Computed values

When trigonal AlGaN2 in P3m1 (uniaxial strain ∥ [0001]: +2%, transverse dimensions constant) is calculated with PBEsol, the computed E_g (direct) is 2.481 eV.

We ran B3LYP on cubic Si5Sn3 in P-43m (-2.4% [111] uniaxial strain) (remark: doubtful: the step to a band edge, which was taken from another method's bands, may not hold here) and found that its computed E_g (direct) is 1.497 eV.

Experiment gives unstrained GaAs (cubic, F-43m) a band gap of 1.42 eV (direct). When ZB gallium monoarsenide ((001) biaxial strain, ε = +1%) is calculated with r²SCAN0, the computed E_g (direct) is 1.635 eV.

We ran r²SCAN+D3(BJ) on trigonal SSe3Sn2 in P-3m1 (ordering with P-3m1 symmetry, 12% of pairs unlike) and found that its computed E_g (direct) is 1.304 eV.